Q: What does r2SCAN+rVV10 give for an undercoordinated Si atom with three O neighbours near the interface of 4H-SiC/SiO2 on the polar faces of the 4H-SiC (4.6 Å into the amorphous SiO2 from interface 1, the Si face, (0001), of 4H-SiC against SiO2, total charge 0, reaction: Si-H + H2S → Si-SH + H2) (remark: one path at one site in one model; an end point may not be fully relaxed; not checked against measurements)?
A: The EIS − [E(neutral passivated site) + E(H2S, gas)] is -0.10 eV and the relative energy of the transition structure (zero: neutral passivated defect alone + gaseous H2S) is 1.89 eV.